According to rev-vdW-DF2, CH3O-precovered (7.8 nm⁻²), Si-terminated NbSi2(10-12) with adsorbed SiH3 (surface cell area 1.53 nm²) (remark: the surface itself rearranges; the layer rearranges into a higher form than its reference, and a lower one may exist) has a shortest bond from adsorbate Si to surface Nb of 2.60 Å, a shortest bond from adsorbate Si to surface Si of 2.65 Å, a shortest bond from adsorbate H to surface Nb of 1.90 Å and a longest Si-H bond length within the adsorbate of 1.68 Å.